HISS run on Hf-Ni-Ga compound HfNiGa in P-62m, no. 189 finished: density of states N(E) averaged over approximately E_F ± 0.4 eV = 0.238 states/eV per atom
r2SCAN meta-GGA run on MgZn2SSe2(1 0 0) surface in I-4m2, no. 119, film thickness 7.9 Å finished: CBM depth below vacuum = 3.44 eV
DFT (PBEsol) run on CeSbTe, (001)-cut slab, ~9 Å thick, outermost Te replaced by Se finished: WF = 4.26 eV
r2SCAN meta-GGA run on YTiF6 (yttrium titanium fluoride) in Fm-3m, no. 225 finished: total magnetic moment per atom = 0.12 μB/atom
MS1 run on B2 RuAl in Pm-3m, no. 221, point defect Mo_Ru, 1/16 substitution (remark: doubtful: it includes the strain energy of another functional's geometry) finished: substitution energy E_sub = 1.32 eV
SevenNet-0 (machine-learned potential) run on Y8Ge5S in I-4, no. 82, point defect As_Ge (site 2 of 2), 1/10 substitution finished: substitution energy E_sub = -0.99 eV
HSE06 hybrid DFT run on Sc-Hf-Zr compound ScHfZr6 in Amm2, no. 38, neutral point defect Sc_i, supercell size: 32 atoms, reference: pure elements (remark: doubtful: it includes the strain energy of another functional's geometry) finished: E_f = 3.48 eV
r2SCAN+D4 run on In2STe2(1 0 0) surface in Imm2, no. 44, film thickness 4.4 Å finished: E_surf = 0.36 J/m²
DFT-LDA run on Mg-In-Ga compound Mg3In2Ga in Cmmm, no. 65, (0 1 0)-oriented surface, film thickness 6.8 Å finished: WF = 4.08 eV
HSE06 hybrid DFT run on InGaZnO4 in R3m, Co substituting for Ga, 1 in 4 finished: calculated widest DOS gap near the Fermi level E_F = 2.394 eV, calculated gap between the highest occupied and lowest unoccupied levels = 2.394 eV, net spin magnetisation per cell = 2 μ_B, maximum local spin moment = 1.904 μ_B [observed: undoped InGaZnO4 (phase not stated): band gap 3.4 eV]
PBEsol0 run on Zr4S7Se in P3m1, no. 156, point defect Ta_Zr (site 2 of 4), 1/12 substitution (remark: doubtful) finished: calculated widest DOS gap near the Fermi level E_F = 0.645 eV, net spin magnetisation per cell = 0.500 μ_B, maximum local spin moment = 0.141 μ_B
r2SCAN meta-GGA run on Ag-Cu compound Ag6Cu in R-3m, no. 166 finished: density of states N(E) averaged over approximately E_F ± 0.4 eV = 0.252 states/eV per atom